formula  case  functional  remark  ΔETS (vs. separated reactants) [eV]  ΔE‡ (from the adsorbed state) [eV]  reaction energy to the adsorbed products, relative to the separated reactants [eV]
amorphous SiO2 with 4.1 OH/nm²  reaction [C4H9O3P]H* + RuO4 → [C4H9O3P]ORuO2(OH)* at a full inhibitor layer of butylphosphonic acid (bound by BuPO3H2 + OH* → PC4H10O3* + H2O; 3.4 per nm²), surface cell area 1.45 nm²  r²SCAN+rVV10  not checked against measurements; one patch of a glass that a learned potential made; the slab has a lower form  0.60  1.32  -1.29